Simulation summary

Q: What does optB88-vdW//r²SCAN+rVV10 give for the reaction Hf(NO3)4 → HfN4O12* (with its ring open) at a full inhibitor layer of acetylacetone (enol) (bound by Hacac → C5H7O2* + ½ H2; 2.5 per nm²) on clean (0001) surface of ruthenium (lateral cell area: 1.57 nm²) (remark: not checked against measurements; the inhibitors move aside, over an unknown barrier)?
A: The energy change of reaction from isolated reactants to adsorbed products is -3.88 eV.

Task: estimate the r²SCAN+rVV10 result for the reaction Si-Si + HF → Si-F + H-Si of one molecule with one Si-Si bond in a-SiC:H with 42 at.% H (modeled as Si40C44H60) (attack at Si bearing 3 C and 1 Si, leaving Si bearing 3 C and 1 Si at 96°, 101° and 118° to the reacting bond, one 2.4 Å bond chosen for low transition-state energy) (remark: this method missed its lab check on reaction energies; the glass is a bond-switching model).
Answer: Δ_rE relative to the infinitely separated molecule and glass, negative if exoergic -0.95 eV

Task: estimate the RPBE//rev-vdW-DF2 result for the reaction SiClF3* → SiClF2* + F* on Si-terminated IrSi(011) (axes b < a < c) (remark: not checked against measurements).
Answer: ΔE_rxn (species adsorbed separately) -1.13 eV

Task: estimate the r²SCAN+rVV10 result for the reaction Mo(C6H6)2 → C12H11Mo* + H* (by C-H scission, on the surface's metal atoms) at a full inhibitor layer of aniline (bound by aniline → C6H6N* + ½ H2; 4.5 per nm²) on bare TiN(100) (1.78 nm² cell) (remark: not checked against measurements; a spectator ligand has slipped on or left its metal; a structure isn't fully relaxed; other bonds change too).
Answer: energy change of reaction from isolated reactants to adsorbed products 3.40 eV

Task: estimate the HSE06-D3(BJ)//r²SCAN+rVV10 result for the reaction O-H* + Hf(NMe2)4 → O-Hf(NMe2)3* + HNMe2 (Hf(NMe2)4 = tetrakis(dimethylamido)hafnium) at a full inhibitor layer of butyl(dimethylamino)dimethylsilane (bound by SiMe2(nBu)(NMe2) + H* → SiC6H15* + C2H7N; 2.1 per nm²), less one molecule per cell, on amorphous SiO2 with 4.1 OH per nm² (1.45 nm² cell) (remark: not checked against measurements; one patch of a glass that a learned potential made; the slab has a lower form).
Answer: energy change of reaction from isolated reactants to adsorbed products -2.07 eV and overall energy change of reaction from isolated reactants to isolated products -1.75 eV

Q: What does r²SCAN+rVV10//rev-vdW-DF2 give for the reaction Ni(Me-amd)* → Ni* + Me-amd* on Al/Ni-terminated NiAl(110) (Me-amd: N,N'-dimethylacetamidinate) (remark: this method puts whole depositions too far uphill)?
A: The ΔE_rxn (species adsorbed separately) is 0.32 eV.

Task: estimate the optB88-vdW//rev-vdW-DF2 result for the reaction MoF* + H* → Mo* + HF* on Mo/Si-terminated tetragonal MoSi2(110) (remark: this method puts whole depositions too far uphill).
Answer: ΔE_rxn (species adsorbed separately) 1.79 eV

Task: estimate the r²SCAN+rVV10 result for the reaction RuO3(OH)* + H2 → RuHO2(OH)2* on Cu2O(100) with 5.6 bridging OH per nm² (a model of copper's native oxide), carrying the product of O-H* + RuO4 → O-RuO3(OH)* (1.43 nm² cell) (remark: not checked against measurements; its electronic state is in doubt; the precursor's own reaction is doubtful).
Answer: energy change of reaction from isolated reactants to adsorbed products -0.21 eV